Calculated properties

* CaMg2Sb2 (0001) [P-3m1] deposited on InSb (111)A [F-43m]: r²SCAN+rVV10 with HSE06 band edges hole barrier from CaMg2Sb2 into InSb 0.0899 eV
* BaO (100) [Fm-3m] deposited on RbI (100) [Fm-3m]: r²SCAN+rVV10 with HSE06 band edges hole barrier from BaO into RbI 1.90 eV, electron barrier from RbI into BaO 0.518 eV
* CaI2 (0001) [P-3m1] deposited on Ga2Te5 (101) [I4/m], fit 2: r²SCAN+rVV10 with HSE06 band edges hole barrier from CaI2 into Ga2Te5 -1.51 eV, electron barrier from Ga2Te5 into CaI2 1.27 eV
* BaSe (100) [Fm-3m] deposited on Ca4Sb2O (001) [I4/mmm]: r²SCAN+rVV10 with HSE06 band edges hole barrier from BaSe into Ca4Sb2O -1.64 eV, electron barrier from Ca4Sb2O into BaSe -0.340 eV
* RbCl (110) [Fm-3m] deposited on Y2SiO5 (20-1) [C2/c], fit 2: r²SCAN+rVV10 with HSE06 band edges hole barrier from RbCl into Y2SiO5 0.0306 eV, electron barrier from Y2SiO5 into RbCl -0.238 eV
* AgAlS2 (103) [I-42d] deposited on Ba3As2O8 (0001) [R-3m]: r²SCAN+rVV10 with HSE06 band edges hole barrier from AgAlS2 into Ba3As2O8 0.352 eV, electron barrier from Ba3As2O8 into AgAlS2 -2.73 eV
* TeO2 (101) [P4_12_12] deposited on SeO2 (100) [P4_2/mbc]: r²SCAN+rVV10 with HSE06 band edges hole barrier from TeO2 into SeO2 2.31 eV, electron barrier from SeO2 into TeO2 1.42 eV
* CoO (100) [Fm-3m] deposited on CuCrO2 (1-102) [R-3m]: r²SCAN+rVV10 with HSE06 band edges hole barrier from CoO into CuCrO2 -0.0891 eV, electron barrier from CuCrO2 into CoO 0.264 eV
* I41/amd TiO2(101) on P3221 SiO2(10-10): r²SCAN+rVV10 with HSE06 band edges hole barrier from TiO2 into SiO2 0.366 eV, electron barrier from SiO2 into TiO2 -3.91 eV
* Fm-3m LiF(100) on Pnma La2TiO5(100): r²SCAN+rVV10 with HSE06 band edges hole barrier from LiF into La2TiO5 -3.42 eV, electron barrier from La2TiO5 into LiF 3.34 eV
* AlN (10-10) [P6_3mc] deposited on AgScO2 (01-12) [R-3m]: r²SCAN+rVV10 with HSE06 band edges hole barrier from AlN into AgScO2 -0.423 eV, electron barrier from AgScO2 into AlN 1.70 eV
* SnSe2 (0001) [P-3m1] deposited on MgSe2 (100) [Pa-3]: r²SCAN+rVV10 with HSE06 band edges hole barrier from SnSe2 into MgSe2 -0.361 eV, electron barrier from MgSe2 into SnSe2 -1.76 eV